First-principles data

MACE-MPA-0 (machine-learned potential) gives Zr2VMnGe2 (P-4m2) a V/N of 16.9 Å³ per atom. rVV10 predicts that Sn2NiF6 (P-3) (spins alternating (0001) planes) has a V/N of 13.7 Å³ per atom. r2SCAN gives AgAlSiS4 (C2) a V/N of 22.0 Å³ per atom. r2SCAN gives Zr6N (P-31m) (-0.5% axial strain in the [11-20] direction) a V/N of 20.7 Å³ per atom.